Simulation summary

AuCo9In2 in Cmmm, orthorhombic (at 6 GPa) was studied in optB88-vdW, where its net magnetic moment equals 1.09 μB per atom.
Cr7CdO12 in Im-3, cubic was studied in DFT-r2SCAN, where its net magnetic moment equals 1.00 μB per atom.
Within DFT-r2SCAN, SrMnO3 in Pm-3m, cubic (lattice parameters set to SrVO3 values) is found to have a net magnetic moment of 0.61 μB per atom.
MnS in P63/mmc (at 2 GPa) was studied in DFT-PBEsol, where its net magnetic moment equals 0.98 μB per atom.